DFT results

When CuBiRaS3 [Cmcm] is calculated with r2SCAN, the net spin moment is 0.0 μB per atom.
When CuBaF2 [Fm-3m] is calculated with PBE, the formation energy per atom is -2.0 eV per atom.